With PBE0-D3(BJ) on r2SCAN+rVV10 geometries, we obtain for the reaction Si-O + NH3 → Si-NH2 + H-O of one molecule with one Si-O bond in porous organosilicate glass (SiCOH) with two methyl groups to three Si (modelled as Si27C18O45H54) (at one 1.63 Å bond picked as typical, with the attacked Si bonded to 4 O, and the leaving O to 2 Si at an angle of 137° to the bond) (remark: the same calculation in r2SCAN+rVV10 missed its lab check on reaction energies; the glass is a bond-switching model) an E(product) − E(empty glass) − E(free molecule) of 0.49 eV.